compound	system	theory	remark	result
non-crystalline TiSi₂O₆	one Ne atom	PBE0-D3(BJ) on r2SCAN+rVV10 geometries	not checked against measurements; a learned potential made the glass; in some cells counted from a lower form of the glass	ΔE_sol (free gas → lowest-energy site, negative if exothermic, median over 5 cells) -0.10 eV
non-crystalline Na₂Si₂O₅	one N2 molecule	r2SCAN+rVV10	not checked against measurements; a learned potential made the glass	ΔE_sol (free gas → lowest-energy site, negative if exothermic, median over 5 cells) -0.10 eV; ZPE-corrected solution energy at the most stable site (relative to the free gas, negative if bound, median of 5 cells) -0.05 eV